Within r²SCAN, Si (space group Fd-3m) (in shear on (111) along [1-10], other stresses relaxed) is found to have a lowest phonon frequency on a small supercell's q-grid at shear strain γ = 24.5% (zone-center acoustic modes omitted, negative for an unstable mode) of 3.39 THz.

Within HSE06 ΔSCF on r2SCAN geometries, an O atom (neighbours Ga at 1.92 Å (which has 4 O), Zn at 1.99 Å (4 O), Zn at 2.01 Å (4 O), Zn at 2.07 Å (4 O); 2.55 Å from the defect) at an O vacancy (charge +2; the missing O was bonded to 4 Zn; nearest metals Zn at 2.2 Å, Zn at 2.3 Å, Zn at 2.5 Å, Zn at 2.6 Å and Zn at 2.7 Å) in amorphous InGaZnO_x (In/Ga/Zn molar ratio 1/3/6) (remark: not checked against measurements; a learned potential made the glass; without the cell's charged background, about 0.2 eV higher per unit of positive charge) is found to have an O 1s core-level shift (CLS) from the mean O binding energy in the pristine film of 0.66 eV.

OH-terminated a-SiO$_{2}$ with 5.5 HCl/nm² adsorbed (rearranged structure) (1.45 nm² cell) was studied in r2SCAN+rVV10 (remark: a rebuilt layer, which a real surface needn't reach; from a provisional projection; one patch of a glass that a learned potential made), where its mean ICOHP per Cl-Si bond, added Cl with 1 Si neighbors equals -8.12 eV and its average covalent bond order ICOBI between Cl and Si for newly added Cl bonded to 1 Si equals 0.91.

Within RPBE at r2SCAN's lattice, lithium at the gallium position (Li$_{Ga}$) in GaN (gallium nitride) (charge 0, Cs but nearly C3v symmetry, local vibrational mode: the 3rd highest of 5, mostly of atoms other than the defect's Li, in a phonon gap) (remark: its lab check passed, but had no case like this) is found to have a harmonic wavenumber of 452 cm^-1.

Within transition-state theory with Eckart tunneling on ωB97M-V//ωB97X-D3(BJ), the gas-phase reaction AlH(CH$_{3}$)$_{2}$ + CH$_{3}$OH → Al(CH$_{3}$O)(CH$_{3}$)$_{2}$ + H$_{2}$ (remark: this method missed its lab check on rates; overstated, as the saddle lies below the reactants) is found to have a base-10 logarithm of the limiting high-pressure rate constant k$_{∞}$ in cm³ molecule⁻¹ s⁻¹ at 100 °C of -10.2, a base-10 logarithm of the limiting high-pressure rate constant k$_{∞}$ in cm³ molecule⁻¹ s⁻¹ at 200 °C of -10.9, a base-10 logarithm of the limiting high-pressure rate constant k$_{∞}$ in cm³ molecule⁻¹ s⁻¹ at 300 °C of -11.4 and a base-10 logarithm of the limiting high-pressure rate constant k$_{∞}$ in cm³ molecule⁻¹ s⁻¹ at 400 °C of -11.8.

V$_{Au}$-mediated Pt$_{Au}$ diffusion in Au (gold) (path: the lowest for long-range travel) was studied in RPBE, where its migration energy ΔE$_{m}$ equals 1.01 eV.

Within r²SCAN, the twin boundary on (21-33) in AlB$_{2}$-type TiB$_{2}$ (remark: not checked against measurements) is found to have a grain boundary energy of 3.642 J/m2 and an interfacial excess volume per unit area of 0.50 Å.

Within r2SCAN+rVV10, one Li atom on free-standing pristine monolayer 1H-MoS2, at 4% biaxial tension (remark: this method missed its lab check) is found to have a binding energy at the most stable site, relative to the free atom (positive = bound) of 2.53 eV, a transition-state energy for penetration relative to the free atom of 0.90 eV, a ΔE at the most stable site vs. bulk Li of -0.91 eV and a formation energy of the pass-through transition state, referenced to bulk Li of 2.52 eV.

polar orthorhombic (Pca21) Hf0.5Zr0.5O2 with La on 12.5% of the cation sites and compensating vacancies on 3.12% of the O sites ((001) film at +2% biaxial strain, one quasi-random Hf14Zr14La4O62 cell) was studied in DFT-LDA (remark: not checked against measurements; the polar phase is strongly distorted), where its one third of the trace of the static dielectric tensor at fixed strain equals 28.4, its static dielectric constant normal to the film at fixed strain equals 32.3, its orientationally averaged ε$_{∞}$ equals 5.21, its κ along the long axis a (static, fixed strain) equals 23.6, its constant-strain static dielectric constant, b-axis component equals 29.2 and its static k value along the polar c axis at fixed strain equals 32.3.

Within rev-vdW-DF2//r2SCAN+rVV10, the etch step *RuF3 + *F → RuF4(g) (the Ru is an adatom, and takes F from the terrace) on Ru(0001) with 8.9 F per nm² on its terrace (1.01 nm² cell) (remark: not checked against measurements; the open-shell product is less sure; the path was followed in a higher electronic state) is found to have an effective barrier including desorption, defined as the largest rise from any state to a later state of 3.06 eV.

Within ωB97M-V/SMD//B3LYP-D4, aqueous Zr–N bond cleavage by H2O in Zr(OH)$_{3}$-NHZr(OH)$_{3}$ (oxidized Zr nitride surface cluster) (3 further explicit waters, in pure water, hydrolysis) (remark: this method missed its lab check; the change with temperature is unreliable; rough, as its top isn't a saddle; the metal has fewer neighbors than in many solids, so may react far more easily than its film; the metal may hold too few waters; ωB97M-V's barriers on metals are below measured ones; forms with a further bridge, which can be much lower, were left out) is found to have a ΔG‡(80 °C, largest rise from reactants or any earlier minimum) of 43.0 kJ/mol, a base-10 logarithm of the per-bond Eyring rate (s⁻¹) in neat water at 80 °C of 6.5, a ΔG‡(160 °C, largest rise from reactants or any earlier minimum) of 41.7 kJ/mol and a base-10 logarithm of the per-bond Eyring rate (s⁻¹) in neat water at 160 °C of 7.9.

Within r²SCAN, the nitrogen-carbon pair (N$_{S}$–C$_{S}$) in 2H-molybdenum disulfide (2H polytype, at the measured lattice, charge -1) (remark: such values missed their lab check, which had only other elements) is found to have an initial-state E$_{B}$(defective) − E$_{B}$(pristine) for Mo 3d, averaged over 3 atoms 1.9 Å from the defect center of -0.58 eV and an initial-state E$_{B}$(defective) − E$_{B}$(pristine) for S 2p, averaged over 11 atoms 3.5 Å from the defect center of -0.48 eV.